Al at the symmetric Σ3 (111)[11̄0] tilt GB in body-centered cubic W, substitutional at W site, 5.75 solute atoms/nm²
functional: PBEsol + Landauer transport
remark: the same calculation in r2SCAN missed its lab check on pure metals' clean boundaries; the solute changed the boundary's structure; may not be converged
additional specific resistance due to the solute: 0.73 fΩ m²
area-normalized resistance: 2.14 fΩ m²
R̄: 66.5 %
Landauer conductance per unit area: 0.3111 ×10¹⁵ S/m²